Simulation summary

| Formula | Space group | Theory | Net moment [μB per atom] |
|---|---|---|---|
| AlLiO6Te2 | #156 | r2SCAN | 0.0 |
| CrFe2Pt | #123 | r2SCAN | 0.5 |